- HfSiO4 (space group I41/amd), La on Hf's site next to interstitial H, charge +1, spin 1/2, about C1 symmetry, nucleus: O with 1 Si at 1.65 Å and 1 Hf at 2.08 Å, with the most spin: PBEsol on HSE06 geometries (remark: the defect's images may have set the spin's place) isotropic part of the ¹⁷O hyperfine tensor -34.7 MHz, anisotropic part b of the ¹⁷O hyperfine interaction (A∥ = a_iso + 2b) -68.7 MHz, nuclear quadrupole coupling constant of ¹⁷O -6.21 MHz, N↑ − N↓ in the atom's Voronoi cell 0.429 electrons
- (110) CeO2 surface (space group Fm-3m), cubic fluorite, top and bottom both Ce+O terminated, layer spacing 1.92 Å at the cleavage plane, slab thickness 15.4 Å, 1×1 cell, relaxed, O site at depth 1.88 Å relative to the top atom: r²SCAN (remark: may depend on the slab's thickness) outward relaxation relative to the bulk-terminated position 0.00 Å, lateral displacement relative to the bulk-terminated position 0.01 Å, q_Bader -1.19 e, d_min(O-Ce) 2.212 Å